Simulation summary

Mg2As2O7 in C2 / r2SCAN / magnetic moment per atom 0.00 μB per atom